We ran ωB97M-V//ωB97X-D3(BJ) on gaseous SiH3NSiH2 (remark: not checked against measurements) and found that its electron affinity E(optimized neutral) − E(optimized anion) is 0.96 eV. When a Cl atom (bonded to Al; accepting an H bond from O) of intact adsorbed AlMe2Cl on (111) surface of TiN with a full oxygen overlayer where the next nitrogen layer would lie and hydrogen on every third oxygen atom (surface concentration Γ = 1.08 nm⁻²) is calculated with RPBE ΔSCF on r2SCAN+rVV10 geometries (remark: not checked against measurements; an idealized termination; the hole is probably overscreened in this small cell), the core-level Cl 2p3/2 binding-energy shift (relative to Cl bonded to Al in gaseous AlMe2Cl, after adding the adsorbate-free surface's work function) is -2.84 eV. When the reaction Si(OH)F2-OSiH3 + HF + H3PO4 (aq, Si-O cleavage, SiO2 cluster model) (3 additional explicit water molecules, 1 M preassociated etchant, associative pathway) is calculated with PBE0-D3(BJ)/SMD//B3LYP-D4 (remark: this method missed its lab check; the change with temperature is unreliable), the per-bond log10 TST rate (rate in s⁻¹) for 1 M preassociated etchant at T = 80 °C is 4.7 and the per-bond log10 TST rate (rate in s⁻¹) for 1 M preassociated etchant at T = 160 °C is 4.3. When Al(C2H5)Cl(ads) on RhAl(110) with Al/Rh termination is calculated with rev-vdW-DF2, the net charge of the adsorbed species by Bader analysis is 0.40 e, the Δφ on adsorption at 1.01 nm² per adsorbate is -0.05 eV and the wavenumber of the stiffest harmonic adsorbate mode is 2966 cm⁻¹. We ran r2SCAN+rVV10 on a free-standing (100) film of 6 cation layers cut from monoclinic (P21/c) Hf0.5Zr0.5O2 (Hf and Zr in alternate planes, with 2 NH3 taken up on each face per 27 Å² cell) (remark: not checked against measurements) and found that its effective coordination number in cation layer 1 from the surface, averaged over both faces is 6.5, its effective coordination number in cation layer 2 from the surface, averaged over both faces is 6.8 and its effective coordination number in cation layer 3 from the surface, averaged over both faces is 6.8. We ran PBEsol on r2SCAN geometries on an extra Ti atom in amorphous MoN (relaxed from the largest voids, mean over sites) (remark: the same calculation in r2SCAN missed its lab check; a learned potential made the glass; single hops understate the barrier to diffusion) and found that its E_m of the easiest single hop is 1.46 eV and its E_sol at the saddle point of the easiest hop, referenced to bulk Ti is -1.02 eV. We ran r2SCAN+rVV10 on a C atom (bonded to 3 H and Al; one of 2 alike) of intact adsorbed AlHMe2 on low-cristobalite SiO2 (101) facet terminated by single silanols at 4.9/nm² (surface concentration Γ = 0.61 nm⁻²) and found that its minimum C–H bond length is 1.09 angstrom, its largest bond length d(C–H) is 1.10 angstrom, its length of the C–Al bond is 1.96 angstrom and its vertical position with respect to the top non-H surface atom prior to adsorption is 1.4 angstrom. When a Zn atom (bonded to 4 O at 1.97 to 2.06 Å) in melt-quenched amorphous InGaZnO4 (quench rate 270 K/ps) (defect-free, melt-quenched sample 4) is calculated with LAK on r2SCAN geometries (remark: such values missed their lab check; a learned potential made the glass), the ⁶⁷Zn quadrupole coupling C_Q (eQV_zz/h) is 17.5 MHz. When the vapor-phase elimination of atomic Cl from BHCl to give BH is calculated with B2GP-PLYP-D3(BJ)//ωB97X-D3(BJ) (remark: not checked against measurements), the bond cleavage energy at 0 K is 4.50 eV. We ran CCSD(T)//PBE0-D3(BJ) on the gas-phase reaction HfCl3(StBu) → HfCl3(SH) + Me2C=CH2 (remark: not checked against measurements) and found that its Δ‡H at 298 K (one step) is 177.4 kJ mol⁻¹. We ran PBEsol on layer-ordered wurtzite AlN with La on 25% of cation sites, all in every second (0001) cation layer (no external stress, supercell composition Al36La12N48, one polar domain) (remark: not checked against measurements) and found that its C11 is 220 GPa, its C12 is 108 GPa, its C13 is 92 GPa, its C33 is 259 GPa and its C44 is 30 GPa. When a free-standing (0001) nanofilm (thickness 0.71 nm) of tungsten carbide (WC) in P-6m2, hexagonal (5-layer slab, W-terminated on both sides) is calculated with PBEsol on rescaled r2SCAN geometries (remark: not checked against measurements), the formation energy per atom relative to the bulk compound at 0 K (chemical potential of excess atoms taken from tungsten metal) is 0.672 eV atom⁻¹ and the excess energy normalised by nominal surface area (T = 0 K, extra atoms referred to tungsten metal) is 3.69 J/m². We ran r2SCAN+rVV10 on the (010) surface of antipolar orthorhombic (Pbca) HfO2 (long axis a, with water at a chemical potential of -1.5 eV from a free molecule's energy at 0 K, lowest termination found) (remark: this method missed its lab check) and found that its surface energy is 1.55 J/m². We ran PBE0-D3(BJ) on the gas-phase reaction TaEt4 → TaEt3 + Et and found that its Ta-L bond length in the reactant (L = leaving ligand, bound through C) is 2.138 angstrom, its summed Wiberg-Mayer bond order to the departing ligand is 0.90, its relaxed force constant of the cleaved bond, before cleavage is 204 N/m, its Σq_Bader over the atoms of the leaving ligand, reactant state is -0.51 e and its vertical bond dissociation energy, electronic energy only is 372 kJ mol⁻¹. We ran r2SCAN + SOC on Li2Rh3B2 in Pbam, orthorhombic (r²SCAN geometry, c < a < b setting) and found that its average carrier speed at the Fermi level is 6.71 ×10⁵ m/s. When the reaction CH3NC(CH3)O* + O* → CH3C(O)NCH2* + OH* on Rh(111) is calculated with harmonic transition-state theory on r2SCAN+rVV10//rev-vdW-DF2 (remark: the same calculation in rev-vdW-DF2 missed its lab check on barriers; the slab's lower magnetic state isn't used), the log10 of the site-normalized forward rate constant in s⁻¹ at unit coverages, 200 °C is -1.0, the log10 of the site-normalized forward rate constant in s⁻¹ at unit coverages, 300 °C is 1.3, the log10 of the site-normalized forward rate constant in s⁻¹ at unit coverages, 400 °C is 3.0 and the common logarithm of the rate constant of the back reaction in s⁻¹ per site, at 300 °C and unit coverages is 1.6. When the reaction WCl* + H* → W* + HCl* on W(110) is calculated with RPBE//rev-vdW-DF2 (remark: this method puts whole depositions too far uphill), the energy of reaction with all species adsorbed separately is 2.50 eV. We ran LAK on r2SCAN geometries on an In atom (bonded to 6 O; 3.87 Å from the defect) at interstitial H (charge -1; as a hydroxyl; nearest metals Ga at 2.4 Å, In at 2.4 Å, Zn at 2.6 Å, In at 2.8 Å and In at 3.1 Å) in amorphous In-Ga-Zn oxide (In:Ga:Zn = 10:1:1) (remark: such values missed their lab check, which had only other elements; a learned potential made the glass; metals trap two of the electrons, and in HSE06 such forms are almost never as stable as charge +1; includes a lasting rearrangement of the glass) and found that its C_Q(¹¹⁵In) is -154 MHz. We ran rev-vdW-DF2//r2SCAN+rVV10 on the etch reaction MgO(s) + 2 HCl(g) + 2 CO(g) → MgCl2(CO)2(g) + H2O(g) of bulk MgO crystal in Fm-3m (remark: only r2SCAN+rVV10 has a lab check's verdict) and found that its overall ΔE per removed atom is 0.48 eV. When a Cl atom (in Cl2Hf; bonded to Hf, and to Zr of the surface) of the adsorbed product of the step HfCl3* → HfCl2* + Cl* (earlier: HfCl4 dissociates at its bond to Cl) on clean monoclinic ZrO2(-111) surface (surface concentration Γ = 0.75 nm⁻²) is calculated with HSE06 ΔSCF on r2SCAN+rVV10 geometries (remark: not checked against measurements; the product may have lower forms), the Cl 2p3/2 binding energy minus that of Cl bonded to Hf in gaseous HfCl4 is -2.11 eV. We ran HSE06 on Zn on Si's site in beta-Si3N4 in P63/m (charge 0, spin 1, about Cs symmetry, nucleus: Si with 4 N at 1.66 to 1.76 Å, 3.52 Å from the atom with the most spin, mean of 2 alike) (remark: the isotropic part lacks core polarization) and found that its isotropic hyperfine interaction with the ²⁹Si nucleus is 3.02 MHz and its A_dip(²⁹Si) (A∥ = A_iso + 2A_dip) is -0.21 MHz. When the gas-phase dissociation GaF2Br → GaF2 + Br is calculated with PBE0-D3(BJ)//ωB97X-D3(BJ) (remark: not checked against measurements), the bond cleavage energy at 0 K is 3.52 eV. When gaseous ReOF5⁺ (doublet, cation of: pentafluorooxorhenium) is calculated with ωB97X-D3(BJ), the lowest Hirshfeld spin population (N_α − N_β) on one F atom is 0.00 and the maximum Hirshfeld atomic spin population for F is 0.99. We ran rev-vdW-DF2//r2SCAN+rVV10 on ZnCl2 on hydroxylated β-Ga2O3(010) (5.8 terminal and 5.8 bridging OH per nm²) (non-dissociative adsorption, θ = 0.73 nm⁻²) (remark: not checked against measurements; partly dissociated, with a bond stretched by over 18%) and found that its binding energy to the surface (negative if bound) is -1.57 eV.